Calculated properties

Li15Sn4 (I-43d, No. 220), (110) surface / r²SCAN (remark: on the second side of (110), O next to Li, H to Li and Sn) / r²SCAN co-adsorption energy of adjacent H2O fragments: -2.10 eV
Ba8Bi4O3 (I4/mmm, No. 139), (001) surface / r²SCAN (remark: on the Ba side of (001), O next to Ba, H to Bi) / r²SCAN co-adsorption energy of adjacent H2O fragments: -0.21 eV